First-principles data

## manganous chloride (MnCl2), two-dimensional (2D) nanosheet
PET-OMat-S (machine-learned potential) results
remark: not the ground state
energy of formation: -1.3 eV/atom

## Li2TaNbO6 [R3, #146]
r2SCAN results
remark: doubtful: it includes the strain energy of another functional's geometry
energy of formation: -2.8 eV/atom

## MnRhAs [P-62m]
PET-OMat-S (machine-learned potential) results
energy of formation: -0.3 eV/atom

## La3NbO7 [Cmmm]
PBE results
energy of formation: -3.3 eV/atom

## CdSiS3, two-dimensional (2D) nanosheet
PBE results
remark: doubtful: it includes the strain energy of another functional's geometry
energy of formation: -0.2 eV/atom

## SbB4As5 [R3m, #160]
PBEsol results
energy of formation: 0.1 eV/atom

## Lu2GaScS6 [P-6m2, #187]
PBEsol results
remark: doubtful: it includes the strain energy of another functional's geometry
energy of formation: -1.6 eV/atom

## SrPbTiSnO6 [F-43m, #216]
MACE-MPA-0 (machine-learned potential) results
energy of formation: -2.4 eV/atom

## Sn6PbSi3 [Cm, #8]
r2SCAN results
energy of formation: 0.1 eV/atom

## Ba2CaHf3O9 [Cmmm, #65]
PBEsol results
remark: doubtful
energy of formation: -3.4 eV/atom

## PtNi3 [Cmmm]
PET-OMat-S (machine-learned potential) results
energy of formation: 0.0 eV/atom

## ordered Ge0.5Sn1.5C3 [Cm, #8]
rSCAN results
remark: doubtful: it includes the strain energy of another functional's geometry
energy of formation: 0.8 eV/atom